crystal  symmetry  system  theory  remark  computed bandgap [eV]  lab value
cubic caesium potassium antimonide(110) surface  -  film thickness 12.1 Å  DFT (LDA)  -  0.34  CsK2Sb (cubic, AlCu2Mn type, Fm-3m): band gap = 1.0 eV (p-type)
hexagonal Nb₂GaN(11-20) surface  P6₃/mmc  film thickness 7.8 Å  DFT-HSE06  -  0.00  -
rhombohedral Fe₃Ni  R-3m  -  HISS  -  0.00  -
tetragonal MnNi₂Zn(100) surface  I4/mmm  film thickness 5.6 Å  WC  -  0.00  -
tetragonal zinc tantalate(100) surface  P4₂/mnm  film thickness 9.5 Å  DFT-PBEsol  -  3.17  bulk ZnTa2O6 (Pbcn): band gap = 4.36 eV
monoclinic Hf₅SSe₉  Cm  -  HSEsol  -  1.10  -
monoclinic Y₅CS₅(100) surface  C2/m  film thickness 11.5 Å  HSE12  -  0.00  -
AlN  P42/mnm  -  HSE12s  -  5.42  AlN (adamantine, P63mc): band gap = 6.2 eV (300 K)
tetragonal cadmium(II) telluride(001) surface  P4₂/mnm  film thickness 11.5 Å  HSE12+SOC  -  2.20  bulk CdTe (zinc blende, F-43m): band gap = 1.5 eV
BaPd2InGe  P4/nmm  (100) surface, 6.7 Å film  HSEsol  -  0.00  -
trigonal YCuS₂(11-20) surface  P3m1  film thickness 3.9 Å  GW (G0W0 from PBE)  -  3.65  -
NbCuSn  Pnma  -  optB88-vdW  -  0.00  -
orthorhombic CdSiAsP  I2₁2₁2₁  -  evGW@r2SCAN  -  1.75  -
rhombohedral RbIrTe₂(11-20) surface  R-3m  film thickness 10.3 Å  WC  doubtful: the gap is so narrow that the bands may be crossed or inverted  0.11  -
trigonal U₂PN₂(10-11) surface  P-3m1  film thickness 5.8 Å  DFT (LDA)  -  0.00  -
trigonal Mg₆Ir₂Ag  P-3m1  -  HSE12s  -  0.00  -
trigonal NaLiZnTe₂  P3m1  -  r2SCAN+SOC  -  1.15  -
TiRuRhZn  -  thin film exposing the (110) face, approximately 8 Å thick, with Ir on the outermost Rh sites  DFT-HSE06  -  0.00  -
trigonal LaAuZnAs₂(11-20) surface  P3m1  film thickness 6.5 Å  DFT-HSE06  -  0.91  -
monoclinic Ba₃Zn₂P₄(010) surface  C2/m  film thickness 4.3 Å  HSE03  -  0.71  -
orthorhombic YGa₄(100) surface  Imma  film thickness 4.4 Å  DFT-r2SCAN  -  0.00  -
orthorhombic Ti₂RuCoSi₂(100) surface  Pmn2₁  film thickness 5.7 Å  DFT-HSE06  -  0.00  -
Ca2Zr3O8  C2/m  (100) surface, 15.7 Å film  DFT (LDA)  -  3.70  -
rhombohedral stannic sulfide  R-3m  2D sheet, layer count 3  PBEsol+D3(BJ)  -  1.51  SnS2 (P-3m1): band gap = 2.27 eV (monolayer)
monoclinic MnVB₆  Cm  -  HSEsol  -  0.00  -
monoclinic Ta₂CrS₅Se  Cm  2D sheet, layer count 2  DFT-r2SCAN  -  0.00  -
Ga6P5As  C2  -  DSH  -  2.24  -
MgAu8Al2  C2/m  (110) surface, 7.7 Å film  DFT-PBEsol  -  0.00  -
monoclinic BaSrAs₄F₁₆  C2/m  -  HSE06+D3(BJ)  -  6.41  -
monoclinic Y₄Ni₃RuGa  Cm  -  HSEsol  -  0.00  -
SrAuAg  Pnma  (110) surface, 4.0 Å film  r2SCAN+SOC  -  0.00  -
triclinic Al₃Ga₂NP₄  P1  -  DFT-HSE06  -  2.28  -